Relaxed structures from a DFT study of these cases:
- N on O's site with added F near the interface of amorphous HfO2 on amorphous In2O3
- N on O's site near the interface of amorphous HfO2 on amorphous In2O3

They can include metastable forms and reference structures, such as a clean host or a free molecule. Learned potentials proposed many of the starting structures, and made any amorphous part.

A periodic cell (FHf40In52NO157, charge +3, net moment 1 μB), relaxed in r2SCAN:
251
Lattice="11 0 0 0 11 0 0 0 26.2338" pbc="T T T"
O 10.909 9.513 0.027
Hf 5.364 5.49 0.151
O 9.535 7.221 0.321
Hf 7.751 8.235 0.266
O 5.849 9.496 0.272
O 10.972 4.593 0.377
O 1.11 0.863 0.549
In 9.828 0.242 0.622
O 3.792 6.552 0.643
O 7.726 0.907 0.743
In 1.706 5.77 0.763
O 2.739 3.732 0.974
O 2.803 9.698 1.144
In 0.776 2.924 1.348
In 5.748 0.382 1.399
In 4.377 8.378 1.49
O 3.808 1.316 1.587
O 8.688 9.465 1.713
O 9.936 2.004 1.848
In 7.962 2.85 1.977
O 5.6 4.724 1.965
O 6.656 7.528 1.952
In 10.646 8.432 1.968
O 1.382 7.335 2.235
In 2.153 0.197 2.447
O 6.115 2.098 2.645
In 4.224 3.154 2.638
O 0.993 4.798 2.84
O 8.3 4.662 3.084
O 0.204 10.267 3.119
O 5.634 10.192 3.244
O 1.378 2.001 3.263
In 6.595 5.939 3.355
In 7.461 9.03 3.389
O 4.24 7.599 3.465
In 10.178 5.434 3.625
In 2.404 6.529 3.844
O 9.767 7.524 3.759
In 10.341 1.436 3.868
O 8.3 1.905 4.045
O 3.502 4.582 4.114
In 6.343 0.943 4.528
O 2.673 10.617 4.512
O 4.299 2.051 4.6
In 1.608 3.644 4.597
O 10.451 3.473 4.787
O 7.048 7.49 4.81
In 4.252 9.177 4.88
O 7.84 10.334 4.955
In 0.809 9.641 5.069
O 6.395 4.914 5.224
In 8.267 3.596 5.319
O 2.243 8.114 5.373
O 1.265 5.629 5.519
O 10.742 0.516 5.695
O 9.167 5.498 5.701
In 4.764 3.728 5.766
In 8.946 7.527 5.821
In 3.197 0.943 6.115
O 6.716 2.409 6.155
O 5.107 10.837 6.174
O 1.835 2.639 6.449
O 10.311 8.946 6.489
In 6.013 6.47 6.617
In 8.995 10.674 6.586
O 4.66 8.098 6.68
In 10.796 4.843 6.898
In 2.644 6.792 7.036
O 4.243 5.331 7.09
In 0.34 1.585 7.527
O 4.239 2.427 7.464
O 9.71 3.046 7.465
O 7.363 7.787 7.588
O 1.871 10.942 7.596
In 5.988 1.335 7.757
O 7.435 10.797 7.999
O 1.583 5.051 8.113
O 10.18 6.479 8.109
In 5.755 9.328 8.061
O 10.13 0.061 8.404
In 2.907 3.586 8.505
O 7.323 5.04 8.644
O 1.681 7.74 8.605
In 0.317 9.252 8.553
O 4.625 10.97 8.945
In 8.454 6.839 9.131
In 8.677 3.395 9.286
O 4.596 7.607 9.268
O 1.455 2.197 9.384
In 2.585 0.341 9.594
O 6.614 2.23 9.578
In 0.71 6.09 9.671
O 9.553 8.716 9.728
In 8.64 10.704 9.909
In 5.983 4.28 10.049
O 10.282 4.504 10.032
O 4.003 4.189 10.165
O 6.66 9.736 10.277
N 4.218 7.979 10.46
O 1.252 10.005 10.462
O 9.33 1.76 10.633
In 5.545 0.588 10.762
O 3.206 7.178 10.985
In 0.254 2.972 11.054
O 7.96 6.998 11.219
O 3.595 1.017 11.327
O 7.619 4.118 11.338
In 6.172 8.049 11.418
O 1.601 4.699 11.476
O 0.445 7.129 11.453
F 5.591 5.928 11.619
In 9.66 8.211 11.842
In 1.864 8.656 11.896
In 3.559 5.227 12.001
O 8.929 10.21 12.046
O 6.676 0.916 12.4
In 8.141 2.388 12.351
O 0.9 1.725 12.678
O 10.011 3.88 12.902
In 3.054 2.132 12.999
In 8.114 5.378 12.979
In 0.304 5.535 12.985
O 4.462 3.635 13.072
In 10.524 0.054 13.175
O 5.848 8.821 13.253
O 0.173 9.092 13.286
O 9.563 6.833 13.468
O 3.109 9.034 13.476
In 7.31 10.263 13.511
O 9.255 1.562 13.948
O 7.216 3.445 14.089
O 3.977 6.08 14.068
O 1.534 3.992 14.2
O 6.798 5.967 14.484
O 3.66 0.991 14.593
Hf 0.094 2.678 14.615
O 0.841 6.509 14.744
Hf 5.405 4.315 14.795
Hf 4.481 8.105 14.76
O 8.75 9.275 14.801
In 2.248 10.416 14.82
O 0.516 0.563 15.024
O 6.94 0.422 15.223
Hf 10.476 8.058 15.191
Hf 2.436 5.511 15.54
Hf 7.965 2.261 15.643
O 9.655 3.674 15.652
O 1.235 8.849 15.747
O 6.137 8.373 15.822
O 3.598 3.861 15.873
O 3.887 9.757 16.037
Hf 4.932 0.638 16.218
O 5.92 2.656 16.215
O 9.299 6.559 16.277
O 3.359 7.188 16.308
Hf 7.201 6.856 16.402
O 9.19 0.906 16.58
O 0.894 2.434 16.556
O 5.728 5.39 16.633
Hf 8.141 10.145 16.603
O 10.124 9.484 16.984
Hf 9.397 4.768 17.331
Hf 0.122 0.738 17.414
O 1.746 5.058 17.36
Hf 2.294 8.511 17.445
O 8.034 3.254 17.499
O 6.239 10.695 17.481
O 3.689 1.192 17.624
Hf 2.568 3.115 17.644
O 7.857 8.376 17.731
O 1.605 10.413 17.861
Hf 6.242 4.047 17.993
O 0.676 7.49 18.149
O 7.65 5.656 18.223
O 4.399 3.491 18.512
O 10.623 4.448 18.794
O 8.465 10.387 18.817
O 1.516 1.668 18.916
Hf 9.952 8.61 18.863
O 10.116 1.516 19.038
Hf 6.558 9.651 19.148
O 3.207 9.021 19.236
Hf 2.949 0.136 19.401
Hf 1.221 5.82 19.406
O 5.843 7.816 19.425
O 2.137 3.881 19.617
O 3.156 6.277 19.578
O 9.052 7.187 19.914
O 4.982 10.725 19.904
Hf 0.254 2.908 20.136
O 6.136 4.483 20.07
Hf 7.142 6.399 20.272
O 10.51 9.888 20.271
Hf 8.942 0.592 20.434
Hf 4.102 3.647 20.499
O 7.212 1.778 20.584
Hf 4.043 7.633 20.587
O 0.509 7.414 20.677
O 3.672 1.689 20.775
O 7.195 10.207 21.059
O 0.315 4.904 21.182
O 1.948 10.712 21.202
O 9.59 2.47 21.325
O 8.452 5.114 21.297
Hf 5.644 0.757 21.549
O 5.497 6.644 21.619
Hf 7.477 3.462 21.825
Hf 0.864 9.078 21.781
O 3.216 4.708 21.938
Hf 9.894 6.525 21.871
O 1.099 2.439 21.976
O 7.823 7.57 22.011
O 5.389 2.846 22.127
O 2.782 7.99 22.112
O 9.326 0.102 22.367
O 10.022 8.514 22.675
O 4.266 10.883 22.714
Hf 2.488 1.038 22.815
Hf 8.054 9.542 22.895
Hf 1.325 4.425 23.021
O 6.511 4.749 23.225
Hf 10.245 1.744 23.278
O 0.544 6.398 23.29
O 6.783 0.295 23.483
O 8.23 2.734 23.49
Hf 6.628 6.747 23.496
Hf 4.459 4.37 23.556
O 6.202 8.781 23.685
O 0.825 0.54 23.791
O 2.992 2.805 23.787
O 9.051 6.295 23.933
O 1.18 8.979 23.867
O 10.762 3.617 23.99
Hf 2.659 7.282 24.098
O 4.688 6.347 24.197
O 2.552 5.218 24.431
Hf 5.051 10.278 24.534
Hf 10.478 7.864 24.737
O 3.153 0.411 24.844
O 8.608 9.043 24.828
O 9.363 1.083 25.004
O 3.558 8.893 24.953
Hf 7.436 1.752 25.085
In 9.402 4.7 25.278
O 4.969 3.797 25.447
O 5.498 1.096 25.566
O 6.868 6.597 25.624
Hf 1.81 10.083 25.581
O 1.288 7.332 25.655
In 3.523 2.22 25.86
O 7.875 3.549 26.14

A periodic cell (FHf40In52NO157, charge +4), relaxed in r2SCAN:
251
Lattice="11 0 0 0 11 0 0 0 26.2338" pbc="T T T"
O 10.913 9.526 0.037
Hf 5.376 5.514 0.146
O 9.53 7.235 0.314
Hf 7.749 8.259 0.257
O 5.858 9.518 0.274
O 10.964 4.595 0.387
In 9.826 0.255 0.615
O 1.112 0.868 0.559
O 3.793 6.564 0.642
O 7.729 0.924 0.737
In 1.71 5.76 0.745
O 2.737 3.738 0.981
O 2.808 9.697 1.168
In 5.753 0.4 1.401
In 0.775 2.928 1.359
In 4.395 8.386 1.486
O 3.811 1.327 1.594
O 8.695 9.478 1.709
O 9.939 2.004 1.862
O 6.65 7.536 1.934
In 7.968 2.851 1.969
O 5.6 4.728 1.957
In 10.649 8.437 1.968
O 1.366 7.31 2.231
In 2.163 0.202 2.462
In 4.232 3.163 2.642
O 6.125 2.109 2.657
O 0.993 4.772 2.851
O 8.303 4.649 3.109
O 0.222 10.252 3.135
O 5.648 10.203 3.243
O 1.373 1.991 3.277
In 6.595 5.946 3.33
In 7.464 9.043 3.37
O 4.253 7.595 3.461
In 10.192 5.429 3.634
O 9.743 7.507 3.735
In 2.418 6.515 3.815
In 10.345 1.425 3.877
O 8.306 1.881 4.057
O 3.495 4.588 4.122
In 6.361 0.939 4.533
O 2.705 10.604 4.51
O 4.298 2.064 4.601
In 1.613 3.627 4.606
O 10.445 3.474 4.824
O 7.025 7.502 4.783
In 4.266 9.165 4.878
O 7.866 10.287 4.98
In 0.847 9.641 5.082
O 6.376 4.928 5.196
In 8.242 3.618 5.276
O 2.262 8.087 5.365
O 1.231 5.618 5.509
O 10.777 0.503 5.694
O 9.149 5.505 5.734
In 4.763 3.736 5.773
In 8.934 7.543 5.769
In 3.23 0.942 6.104
O 6.71 2.442 6.145
O 5.162 10.851 6.147
O 1.851 2.622 6.458
In 5.987 6.506 6.548
O 10.346 8.903 6.489
In 9.048 10.669 6.584
O 4.681 8.144 6.717
In 10.774 4.776 6.894
In 2.555 6.695 6.973
O 4.24 5.368 7.07
In 0.371 1.544 7.547
O 4.262 2.44 7.474
O 9.74 2.983 7.516
O 1.915 10.91 7.537
O 7.397 7.741 7.557
In 6.026 1.378 7.767
In 5.871 9.395 7.937
O 7.499 10.856 7.984
O 1.571 4.985 8.109
O 10.258 6.429 8.148
O 10.181 10.994 8.407
In 2.895 3.534 8.529
In 0.316 9.142 8.541
O 1.749 7.649 8.638
O 7.361 4.948 8.692
O 4.673 10.949 8.882
In 8.49 6.754 9.077
In 8.704 3.318 9.334
O 1.484 2.14 9.411
In 2.622 0.27 9.523
O 4.796 7.73 9.518
O 6.616 2.162 9.637
In 0.715 5.993 9.715
O 9.562 8.656 9.732
In 8.705 10.649 9.932
N 3.726 8.173 10.024
O 4.006 4.241 10.147
In 6.001 4.202 10.089
O 10.309 4.409 10.09
O 6.701 9.626 10.139
O 1.216 10 10.36
In 5.576 0.428 10.73
O 9.319 1.677 10.678
O 3.344 7.512 11.045
In 0.279 2.891 11.119
O 8.034 6.839 11.17
In 6.286 7.904 11.243
O 3.627 0.879 11.274
O 7.615 4.003 11.396
O 1.623 4.754 11.451
O 0.484 7.149 11.462
F 5.558 5.914 11.571
In 9.628 8.147 11.844
In 1.717 8.819 11.929
In 3.564 5.183 12.023
O 8.76 10.085 12.103
In 8.035 2.215 12.351
O 6.558 0.777 12.458
O 1.04 1.811 12.757
In 3.156 2.023 12.916
O 10.064 3.907 12.948
O 5.546 8.815 12.862
In 8.197 5.226 13.028
In 0.348 5.579 13.017
O 4.486 3.599 13.064
O 0.101 9.036 13.329
O 9.544 6.797 13.486
O 2.993 9.16 13.472
In 7.054 10.043 13.579
In 10.115 10.794 13.657
O 3.836 6.161 13.94
O 9.266 1.621 13.963
O 7.223 3.309 14.11
O 1.527 4.111 14.226
O 6.744 5.825 14.402
O 3.71 0.995 14.601
Hf 0.139 2.716 14.56
Hf 4.359 8.126 14.603
Hf 5.443 4.2 14.802
O 8.809 9.385 14.766
O 0.807 6.508 14.859
In 2.22 10.514 14.867
O 0.472 0.595 15.105
O 6.965 0.364 15.228
Hf 10.464 7.985 15.261
O 6.207 8.383 15.295
Hf 2.459 5.509 15.546
Hf 8.001 2.211 15.689
O 9.656 3.633 15.689
O 1.197 8.926 15.77
O 3.616 3.855 15.863
O 3.885 9.758 16.051
Hf 4.951 0.646 16.25
O 5.934 2.626 16.234
O 9.142 6.508 16.212
O 3.405 7.219 16.244
Hf 7.099 6.86 16.3
O 0.965 2.507 16.53
O 9.239 0.825 16.612
O 5.712 5.363 16.608
Hf 8.133 10.095 16.654
O 9.945 9.087 17.017
Hf 9.352 4.777 17.333
Hf 0.176 0.88 17.441
O 1.841 5.086 17.394
Hf 2.364 8.569 17.394
O 8.031 3.236 17.535
O 6.29 10.832 17.541
O 3.642 1.165 17.616
O 7.361 8.405 17.571
Hf 2.607 3.144 17.659
Hf 6.256 4.06 18.019
O 1.458 10.393 17.958
O 0.81 7.474 18.124
O 7.618 5.675 18.223
O 4.431 3.458 18.53
O 10.646 4.503 18.758
O 8.536 10.248 18.834
O 1.515 1.718 18.927
O 10.094 1.582 19.032
Hf 10.205 8.632 19.017
O 3.223 9.042 19.213
Hf 6.549 9.668 19.159
Hf 2.943 0.155 19.431
Hf 1.281 5.839 19.383
O 5.819 7.867 19.529
O 2.156 3.905 19.63
O 3.213 6.267 19.633
O 9.027 7.304 19.847
O 4.97 10.75 19.92
Hf 0.243 2.97 20.144
O 6.137 4.52 20.08
Hf 7.141 6.442 20.265
Hf 8.949 0.598 20.43
O 10.569 10.021 20.384
Hf 4.111 3.687 20.515
O 7.22 1.811 20.579
O 0.473 7.539 20.613
Hf 4.045 7.664 20.629
O 3.672 1.722 20.784
O 7.205 10.25 21.054
O 0.325 4.975 21.16
O 1.999 10.731 21.227
O 9.592 2.508 21.324
O 8.47 5.163 21.272
Hf 5.651 0.794 21.55
O 5.49 6.644 21.651
Hf 7.492 3.5 21.817
Hf 9.893 6.581 21.872
Hf 0.892 9.143 21.857
O 1.105 2.494 21.971
O 3.215 4.732 21.959
O 7.832 7.6 22.001
O 5.398 2.883 22.126
O 2.764 8.021 22.141
O 9.283 0.165 22.38
O 10.024 8.562 22.691
O 4.277 10.927 22.727
Hf 2.501 1.087 22.822
Hf 8.05 9.582 22.903
Hf 1.326 4.472 23.015
O 6.529 4.773 23.233
Hf 10.245 1.786 23.273
O 0.552 6.455 23.256
O 6.784 0.321 23.494
O 8.228 2.764 23.486
Hf 6.633 6.772 23.49
Hf 4.471 4.397 23.562
O 0.816 0.553 23.736
O 6.202 8.808 23.681
O 3.005 2.835 23.8
O 9.065 6.326 23.92
O 1.187 9.007 23.914
O 10.758 3.666 23.978
Hf 2.666 7.306 24.128
O 4.694 6.366 24.217
O 2.541 5.245 24.445
Hf 5.053 10.307 24.537
Hf 10.476 7.895 24.749
O 8.611 9.083 24.835
O 3.142 0.435 24.851
O 9.377 1.13 25.01
O 3.569 8.916 24.976
Hf 7.44 1.781 25.081
In 9.399 4.733 25.284
O 4.976 3.821 25.45
O 5.498 1.122 25.571
O 6.882 6.617 25.614
Hf 1.824 10.105 25.619
O 1.278 7.332 25.662
In 3.534 2.242 25.866
O 7.874 3.576 26.144

A periodic cell (FHf40In52NO157, charge +2), relaxed in r2SCAN:
251
Lattice="11 0 0 0 11 0 0 0 26.2338" pbc="T T T"
O 10.912 9.472 0.044
Hf 5.312 5.481 0.147
O 0.063 4.514 0.181
Hf 7.757 8.21 0.282
O 5.839 9.486 0.275
O 9.528 7.2 0.351
O 1.115 0.817 0.537
In 9.807 0.204 0.59
O 7.715 0.887 0.715
O 3.748 6.551 0.665
In 1.665 5.738 0.879
O 2.78 3.695 0.984
O 2.758 9.628 1.173
In 0.76 2.879 1.303
In 5.757 0.38 1.399
In 4.391 8.367 1.506
O 3.809 1.268 1.593
O 8.702 9.484 1.692
O 9.934 1.942 1.817
In 7.986 2.848 1.964
O 5.586 4.767 1.977
O 6.646 7.563 1.978
In 10.655 8.45 2.017
O 1.268 7.208 2.425
In 2.156 0.163 2.46
O 6.106 2.135 2.595
In 4.209 3.178 2.624
O 0.847 4.6 2.664
O 8.361 4.669 3.068
O 0.247 10.212 3.205
O 1.372 1.943 3.265
In 6.689 5.941 3.333
O 5.699 10.229 3.258
In 7.531 9.039 3.407
O 4.182 7.731 3.509
In 10.243 5.495 3.663
O 9.615 7.57 3.725
In 10.329 1.401 3.855
O 8.284 1.894 3.983
O 3.403 4.676 4.14
In 2.436 6.66 4.076
In 6.364 1.006 4.508
In 1.529 3.658 4.507
O 2.716 10.633 4.537
O 4.289 2.176 4.564
O 10.396 3.406 4.764
O 7.05 7.504 4.814
In 4.365 9.293 4.902
O 7.866 10.346 4.975
O 6.399 4.925 5.178
O 0.882 5.662 5.189
In 0.896 9.693 5.205
In 8.296 3.61 5.284
O 10.746 0.539 5.711
In 4.713 3.863 5.743
O 2.308 8.133 5.65
O 9.112 5.523 5.766
In 8.975 7.567 5.825
O 5.119 0.001 6.113
In 3.205 1.055 6.082
O 6.777 2.436 6.14
O 1.826 2.744 6.422
O 10.333 8.977 6.528
In 6.143 6.522 6.587
In 8.995 10.699 6.61
O 4.846 8.247 6.676
In 10.828 4.952 6.902
O 4.358 5.495 7.104
O 4.254 2.559 7.418
In 0.349 1.639 7.505
O 9.779 3.127 7.478
In 3.058 7.178 7.488
O 1.897 0.01 7.559
O 7.455 7.85 7.589
In 5.978 1.395 7.718
O 1.696 5.242 8.014
O 7.434 10.853 8.021
O 10.226 6.548 8.162
In 5.819 9.363 8.21
O 10.128 0.121 8.414
In 2.876 3.654 8.482
O 7.362 5.102 8.635
In 0.244 9.293 8.609
O 1.667 7.878 8.826
O 4.635 0.078 8.923
In 8.474 6.889 9.155
O 4.541 7.749 9.19
In 8.702 3.439 9.268
O 1.477 2.239 9.358
O 6.633 2.309 9.532
In 2.587 0.351 9.594
In 0.754 6.09 9.689
O 9.504 8.777 9.752
In 8.626 10.784 9.935
In 5.99 4.344 9.995
O 10.32 4.517 10.025
O 4.015 4.192 10.142
O 6.636 9.83 10.318
N 4.068 8.135 10.505
O 1.169 10.127 10.523
O 9.33 1.802 10.623
In 5.554 0.72 10.752
O 3.191 7.078 11
In 0.278 2.961 11.051
O 7.857 7.12 11.215
O 3.597 1.056 11.324
O 7.633 4.183 11.322
In 5.993 8.114 11.391
O 1.599 4.703 11.462
O 0.4 7.137 11.454
F 5.624 5.896 11.674
In 1.914 8.637 11.766
In 9.637 8.235 11.854
In 3.564 5.211 12.002
O 8.942 10.242 12.045
O 6.733 1 12.371
In 8.214 2.487 12.378
O 0.933 1.674 12.664
O 10.11 3.75 12.866
In 7.883 5.565 12.883
In 3.05 2.132 13.022
In 0.241 5.513 12.953
In 10.566 0.04 13.134
O 4.476 3.618 13.075
O 5.879 8.832 13.296
O 0.163 9.062 13.293
O 9.499 6.787 13.428
O 3.101 8.951 13.444
In 7.316 10.309 13.468
O 9.259 1.524 13.956
O 7.231 3.496 14.115
O 3.954 6.041 14.083
O 1.566 3.945 14.175
O 6.681 6.024 14.493
O 3.661 0.943 14.579
Hf 0.11 2.641 14.589
O 0.78 6.446 14.74
Hf 4.5 8.061 14.747
Hf 5.385 4.296 14.811
O 8.718 9.242 14.786
In 2.245 10.348 14.762
O 0.533 0.528 15.015
O 6.931 0.406 15.215
Hf 10.459 8.046 15.168
Hf 2.409 5.485 15.52
Hf 7.97 2.241 15.626
O 9.682 3.641 15.643
O 1.223 8.807 15.739
O 3.588 3.837 15.878
O 6.109 8.356 15.885
O 3.867 9.719 16.021
Hf 4.922 0.597 16.206
O 5.919 2.625 16.214
O 9.267 6.532 16.26
O 3.344 7.153 16.299
Hf 7.182 6.836 16.43
O 9.185 0.87 16.572
O 0.908 2.405 16.55
Hf 8.129 10.113 16.582
O 5.729 5.351 16.658
O 10.107 9.434 16.961
Hf 9.407 4.744 17.309
Hf 0.128 0.713 17.389
O 1.74 5.033 17.355
Hf 2.292 8.481 17.43
O 8.049 3.229 17.481
O 6.234 10.667 17.477
O 3.685 1.153 17.618
Hf 2.57 3.09 17.636
O 7.856 8.347 17.746
O 1.586 10.374 17.867
Hf 6.255 4.003 17.999
O 7.656 5.621 18.237
O 0.672 7.463 18.159
O 4.408 3.447 18.509
O 10.62 4.421 18.787
O 8.464 10.359 18.806
O 1.519 1.635 18.911
Hf 9.943 8.584 18.853
O 10.12 1.48 19.022
Hf 6.556 9.616 19.139
O 3.207 8.983 19.227
Hf 2.943 0.097 19.392
Hf 1.222 5.792 19.404
O 5.842 7.78 19.43
O 2.14 3.85 19.607
O 3.154 6.248 19.592
O 9.056 7.162 19.921
O 4.978 10.684 19.902
Hf 0.257 2.874 20.119
O 6.139 4.447 20.078
Hf 7.142 6.37 20.28
O 10.503 9.849 20.274
Hf 8.944 0.553 20.416
Hf 4.104 3.6 20.494
O 7.208 1.739 20.568
Hf 4.038 7.608 20.599
O 0.517 7.38 20.7
O 3.671 1.645 20.774
O 7.192 10.165 21.052
O 0.322 4.875 21.174
O 1.952 10.664 21.198
O 9.589 2.429 21.304
O 8.458 5.081 21.298
Hf 5.646 0.714 21.546
O 5.495 6.62 21.63
Hf 7.472 3.428 21.808
Hf 0.862 9.041 21.799
O 3.221 4.659 21.924
Hf 9.894 6.496 21.877
O 1.109 2.397 21.952
O 7.824 7.535 22.017
O 5.391 2.801 22.126
O 2.781 7.95 22.139
O 9.315 0.062 22.352
O 10.023 8.479 22.691
O 4.266 10.843 22.712
Hf 2.491 1.001 22.807
Hf 8.053 9.504 22.896
Hf 1.325 4.388 23.007
Hf 10.242 1.696 23.25
O 6.508 4.72 23.211
O 0.526 6.353 23.314
O 6.782 0.253 23.477
O 8.219 2.696 23.47
Hf 6.635 6.712 23.513
Hf 4.456 4.337 23.551
O 6.201 8.745 23.689
O 0.819 0.487 23.757
O 2.992 2.763 23.785
O 10.729 3.577 23.902
O 9.024 6.268 23.941
O 1.174 8.921 23.898
Hf 2.648 7.239 24.137
O 4.695 6.313 24.221
O 2.572 5.18 24.393
Hf 5.047 10.242 24.536
O 3.146 0.371 24.844
Hf 10.477 7.814 24.766
O 8.606 9.009 24.837
O 9.358 1.05 24.979
O 3.559 8.859 24.972
Hf 7.425 1.725 25.07
In 9.405 4.639 25.228
O 4.976 3.771 25.442
O 5.488 1.073 25.546
Hf 1.812 10.045 25.599
O 6.845 6.576 25.654
O 1.282 7.274 25.705
In 3.531 2.182 25.864
O 7.888 3.513 26.123

A periodic cell (FHf40In52NO157, charge +4), relaxed in r2SCAN:
251
Lattice="11 0 0 0 11 0 0 0 26.2338" pbc="T T T"
O 10.913 9.538 0.036
Hf 5.347 5.523 0.138
O 9.528 7.26 0.339
Hf 7.749 8.264 0.267
O 5.847 9.536 0.279
O 10.949 4.602 0.363
In 9.817 0.265 0.621
O 1.109 0.89 0.551
O 3.769 6.579 0.645
O 7.718 0.94 0.74
In 1.683 5.771 0.77
O 2.724 3.754 0.98
O 2.789 9.719 1.163
In 0.758 2.942 1.342
In 5.744 0.423 1.4
In 4.375 8.407 1.465
O 3.804 1.346 1.592
O 8.694 9.52 1.703
O 9.927 2.023 1.855
O 6.652 7.59 1.948
In 7.958 2.881 1.954
O 5.582 4.771 1.962
In 10.646 8.476 1.969
O 1.349 7.335 2.245
In 2.154 0.231 2.454
O 6.112 2.149 2.641
In 4.217 3.197 2.627
O 0.951 4.794 2.825
O 8.273 4.692 3.103
O 0.22 10.287 3.14
O 1.362 2.023 3.27
In 6.556 6.012 3.336
O 5.653 10.255 3.263
In 7.476 9.096 3.376
O 4.255 7.641 3.457
In 10.17 5.493 3.614
O 9.712 7.568 3.727
In 2.421 6.569 3.821
In 10.337 1.468 3.877
O 8.299 1.922 4.039
O 3.464 4.642 4.095
In 6.36 0.999 4.52
O 2.712 10.653 4.516
O 4.285 2.131 4.591
In 1.587 3.673 4.584
O 10.423 3.519 4.821
O 7 7.571 4.791
In 4.276 9.221 4.87
O 7.865 10.335 5.002
In 0.852 9.687 5.085
In 8.209 3.696 5.213
O 6.344 5.022 5.209
O 2.272 8.135 5.366
O 1.196 5.673 5.485
O 10.792 0.557 5.697
In 4.728 3.825 5.747
O 9.131 5.566 5.691
In 8.917 7.605 5.774
In 3.231 1.009 6.102
O 6.698 2.534 6.099
O 5.183 10.951 6.15
O 1.849 2.676 6.437
O 10.346 8.958 6.487
In 5.956 6.603 6.573
In 9.068 10.732 6.587
O 4.687 8.272 6.75
In 10.736 4.815 6.857
O 4.196 5.458 7.035
In 2.488 6.739 6.976
In 0.388 1.605 7.547
O 4.257 2.545 7.463
O 9.756 3.026 7.53
O 7.403 7.862 7.531
O 1.933 10.976 7.554
In 6.038 1.512 7.74
In 5.916 9.557 7.87
O 7.531 10.996 7.99
O 1.536 5.013 8.091
O 10.174 6.421 8.146
O 10.205 0.054 8.427
In 0.329 9.234 8.548
In 2.897 3.609 8.552
O 1.664 7.7 8.612
O 7.362 5.057 8.692
O 4.694 0.077 8.875
In 8.436 6.884 9.089
In 8.714 3.417 9.319
O 5.067 7.196 9.342
O 1.505 2.183 9.417
In 2.657 0.336 9.543
O 6.637 2.329 9.586
In 0.658 6.018 9.681
N 3.883 7.101 9.736
O 9.565 8.714 9.724
In 8.71 10.744 9.942
In 6.004 4.341 10.081
O 6.648 9.772 10.136
O 4.013 4.273 10.193
O 10.296 4.455 10.163
O 1.346 9.969 10.378
In 5.634 0.66 10.706
O 9.318 1.766 10.652
O 3.717 7.697 10.856
In 0.293 2.861 11.124
O 7.858 7.058 11.167
In 6.039 8.097 11.198
O 3.675 0.958 11.286
O 7.583 4.163 11.437
O 1.605 4.72 11.454
O 0.496 7.122 11.456
F 5.509 5.95 11.705
In 9.634 8.173 11.816
In 1.806 8.709 11.907
O 8.873 10.149 12.049
In 3.518 5.05 12.133
O 6.735 0.955 12.377
In 8.22 2.454 12.428
O 1.014 1.626 12.751
O 10.15 3.674 12.903
In 7.789 5.591 12.927
In 3.114 1.972 12.99
In 0.224 5.472 12.974
O 4.5 3.509 13.142
O 5.76 8.799 13.061
O 0.152 8.98 13.303
O 9.469 6.743 13.396
O 3.092 9.006 13.454
In 7.185 10.224 13.474
In 10.251 10.801 13.576
O 3.746 6.118 13.947
O 9.259 1.537 14.025
O 7.267 3.436 14.208
O 1.566 3.999 14.176
O 6.472 5.971 14.463
O 3.71 0.885 14.61
Hf 0.167 2.623 14.572
Hf 4.496 8.03 14.667
O 8.846 9.387 14.702
O 0.696 6.376 14.828
In 2.245 10.365 14.832
Hf 5.416 4.153 14.891
O 0.522 0.506 15.13
O 6.946 0.348 15.224
Hf 10.443 7.955 15.232
Hf 2.398 5.468 15.528
O 6.245 8.41 15.576
Hf 8.012 2.167 15.7
O 9.716 3.564 15.7
O 1.212 8.794 15.747
O 3.593 3.825 15.889
O 3.881 9.664 16.055
O 9.101 6.452 16.181
Hf 4.949 0.565 16.257
O 5.933 2.553 16.27
O 3.419 7.127 16.261
Hf 7.095 6.816 16.446
O 0.985 2.435 16.546
O 9.22 0.748 16.623
Hf 8.108 10.011 16.611
O 5.741 5.266 16.7
O 9.953 9.046 16.975
Hf 9.382 4.721 17.315
Hf 0.175 0.811 17.438
O 1.802 5.035 17.389
Hf 2.369 8.493 17.401
O 8.071 3.181 17.537
O 6.279 10.709 17.526
O 3.654 1.11 17.625
Hf 2.606 3.1 17.672
O 7.524 8.321 17.716
O 1.474 10.332 17.926
Hf 6.294 3.965 18.084
O 0.783 7.43 18.128
O 7.655 5.6 18.278
O 4.44 3.399 18.547
O 10.64 4.457 18.77
O 8.544 10.241 18.828
O 1.52 1.658 18.938
O 10.101 1.546 19.032
Hf 10.157 8.587 18.995
O 3.212 8.995 19.222
Hf 6.575 9.618 19.177
Hf 2.945 0.105 19.427
Hf 1.265 5.8 19.388
O 5.809 7.817 19.519
O 2.154 3.862 19.632
O 3.198 6.236 19.617
O 9.042 7.248 19.896
O 4.975 10.703 19.921
Hf 0.246 2.924 20.144
O 6.132 4.481 20.117
Hf 7.141 6.407 20.289
Hf 8.953 0.571 20.423
O 10.568 9.97 20.357
Hf 4.104 3.639 20.525
O 7.215 1.788 20.565
O 0.476 7.495 20.616
Hf 4.037 7.619 20.629
O 3.674 1.676 20.791
O 7.212 10.226 21.061
O 0.325 4.939 21.167
O 1.991 10.698 21.233
O 9.59 2.476 21.323
O 8.463 5.13 21.303
Hf 5.649 0.759 21.547
O 5.488 6.621 21.664
Hf 7.484 3.469 21.826
Hf 0.886 9.102 21.84
Hf 9.895 6.55 21.878
O 1.103 2.454 21.974
O 3.217 4.711 21.953
O 7.823 7.58 22.012
O 5.394 2.845 22.142
O 2.762 7.986 22.145
O 9.301 0.132 22.374
O 10.021 8.533 22.69
O 4.277 10.895 22.726
Hf 2.504 1.059 22.821
Hf 8.054 9.56 22.908
Hf 1.329 4.447 23.016
O 6.524 4.751 23.247
Hf 10.25 1.755 23.273
O 0.545 6.427 23.267
O 6.787 0.305 23.492
O 8.241 2.752 23.493
Hf 6.634 6.754 23.506
Hf 4.467 4.383 23.563
O 6.206 8.791 23.698
O 0.827 0.537 23.769
O 2.994 2.822 23.795
O 9.052 6.316 23.936
O 1.181 8.988 23.908
O 10.764 3.634 23.974
Hf 2.658 7.294 24.137
O 4.694 6.353 24.231
O 2.546 5.233 24.436
Hf 5.053 10.297 24.542
O 3.152 0.431 24.848
Hf 10.47 7.883 24.756
O 8.615 9.077 24.838
O 9.368 1.107 25.007
O 3.56 8.91 24.983
Hf 7.433 1.766 25.077
In 9.391 4.695 25.252
O 4.959 3.816 25.458
O 5.493 1.122 25.563
O 6.871 6.62 25.636
Hf 1.81 10.116 25.597
O 1.266 7.322 25.667
In 3.515 2.243 25.863
O 7.862 3.571 26.132
